Crystal & Symmetry & Functional & Result \\
\hline
LiCmSiO4 & P21/c & r²SCAN & Cm spin moment magnitude (with SOC) 6.23 μB \\
Ta$_{2}$Co$_{2}$Au & P4/mbm, tetragonal & r²SCAN & magnitude of the Co spin magnetic moment with spin-orbit coupling 0.93 μB \\
Na$_{3}$CePa$_{2}$Se$_{6}$ & C2/m, monoclinic & r2SCAN+rVV10 & magnitude of the Ce spin magnetic moment with spin-orbit coupling 1.15 μB; magnitude of the Pa spin magnetic moment with spin-orbit coupling 1.20 μB \\
K$_{3}$NpO$_{2}$F$_{5}$ & I4$_{1}$/a, tetragonal & r2SCAN+U & magnitude of the Np spin magnetic moment with spin-orbit coupling 0.72 μB; spin contribution to the total magnetic moment with SOC 0.91 μB per formula unit \\